First-principles data

| Crystal | Theory | Remark | Closest Ti(ads)–Al(surf) contact [Å] | Nearest-neighbour distance from adsorbate Ti to surface Ti [Å] | Closest C(ads)–Al(surf) contact [Å] | Closest Cl(ads)–Al(surf) contact [Å] | Longest titanium-carbon bond length in the adsorbate [Å] | Longest C–C bond in the adsorbed species [Å] |
|---|---|---|---|---|---|---|---|---|
| Ti(CH3C(CH2)CH3)(CH3)Cl2 adsorbed on Al-terminated γ-TiAl(110) | rev-vdW-DF2 | some starts fell apart, so it may be short-lived | 2.70 | 2.71 | 2.11 | 2.35 | 2.43 | 1.55 |